Simulation summary

| Crystal | Symmetry | Case | Method | Remark | Result |
|---|---|---|---|---|---|
| wurtzite cadmium(II) selenide | #186 | Li_Cd defect | HSE06 | spin-orbit coupling matters here, and is left out; not checked against measurements | transition level (+/−) above Ev 0.14 eV; transition level (+/−) below Ec 1.44 eV |
| wurtzite AlN | P63mc | Ag on Al's site, in its lowest form at each charge | HSE06 | not checked against measurements | double acceptor level (−/2−) above Ev 2.46 eV; dε(-1/-2)/dP, referenced to the VBM 11 meV/GPa; pressure dependence of the (-1/-2) level depth below EC, d(EC − ET)/dP 33 meV/GPa |
| 3C-carborundum | #216 | Ag_i defect | HSE06 + a hydrogenic model with r²SCAN's band mass | a lower state may be missing; less sure for a partly filled d or f shell; this method missed its lab check | donor level (+/0) above Ev 2.19 eV; donor level (+/0) below Ec 0.04 eV |
| monoclinic HfO2 | P21/c | Li on Hf's site, net spin 1 μB at charge 0 and 0 μB at charge -1 | r²SCAN | this method missed its lab check | acceptor level (0/−) above Ev 0.75 eV; acceptor level (0/−) below Ec 3.84 eV |